DFT results

| formula | symmetry | case | method | remark | result |
|---|---|---|---|---|---|
| TaMo3Se8 | Pmm2 | - | DFT-LDA | doubtful: it includes the strain energy of another functional's geometry | ΔHf -0.74 eV per atom |
| CdIn2O4 (cadmium indate) | I41/amd | Gd(In) center, substituted fraction x = 1/8 | GGA-PBEsol | - | unit-cell parameter a 6.537 Å; lattice constant c 9.234 Å; average bond length at the dopant site (6 nearest neighbors) 2.285 Å; lattice volume change on a per-atom basis 1.656 % |
| Cu2CdSnS2Se2 | Fmm2 | Bi(Sn) center, substituted fraction x = 1/4 | HSE06 hybrid DFT | doubtful: a hybrid seldom loses a moment, so this one has probably kept a false state from its start | calculated widest gap in the density of states around EF 0.653 eV; calculated ε(lowest unoccupied) − ε(highest occupied) 0.000 eV; cell spin magnetic moment 0.000 μ_B; maximum local spin moment 0.000 μ_B |
| La2PdGa10 | - | (101) film, ~13 Å thick, indexed on the ordered crystal's axes | HSE12s | - | workfunction 4.13 eV |
| AgAt (silver astatide) | F-43m | (110) slab, slab thickness = 9.4 Å | r2SCAN meta-GGA | - | γ_surf 0.10 J/m2 |
| NbAu2(001) slab | I4/mmm | slab thickness = 18.1 Å | rVV10+SOC | - | γ_surf 1.33 J/m2 |
| Pd2Cu7 | P-31m | - | HISS | - | calculated energy band gap 0.00 eV |
| Y3Au2Ga(110) slab | P4/mmm | slab thickness = 5.0 Å | SG4 | - | workfunction 3.25 eV |
| V2Cr3 | I4/mmm | neutral Cr-on-V antisite, 25-atom cell | HSE06 hybrid DFT | - | electronic DOS in a window of about ±0.4 eV centered on the Fermi energy 0.509 states/eV per atom |
| MnSeF | P3m1 | sheet, 1L nanosheet | LDA+U | - | electronic DOS in a window of about ±0.2 eV centered on the Fermi energy 0.391 states/eV per atom; spin polarization around the Fermi energy 58.89 %; maximum local spin moment 4.298 μ_B |
| CdSb2(0001) slab | P-3m1 | slab thickness = 21.9 Å | r2SCAN meta-GGA | - | average distance from each atom to its closest neighbor 2.954 Å; height difference between the highest and lowest nuclei in the film 19.75 Å; shortest nearest-neighbor distance 2.841 Å |
| MgPbSnSe3 | P3m1 | Li(Sn) center, substituted fraction x = 1/4 | r2SCAN meta-GGA | - | unit-cell parameter a 4.107 Å; lattice constant c 10.28 Å; average bond length at the dopant site (6 nearest neighbors) 2.906 Å; lattice volume change on a per-atom basis -3.257 % |
| Cs5H4Br | C2/m | - | r2SCAN meta-GGA | doubtful | effective mass of electrons 1.21 mₑ |
| YCoGe | P4/nmm | Va(Ge)^0 center, vs. pure elements, 24 atoms/cell | HSE06 hybrid DFT | doubtful: it includes the strain energy of another functional's geometry | ΔEf 3.62 eV |
| Mo3Ir | Pm-3n | Ga substituting for Ir, 1 in 8 | AM05 | - | electronic DOS in a window of about ±0.4 eV centered on the Fermi energy 1.002 states/eV per atom |
| ScAgGa | P63/mmc | Hf(Sc) center, substituted fraction x = 1/12 | HSE06 hybrid DFT | - | ΔE_sub 0.68 eV |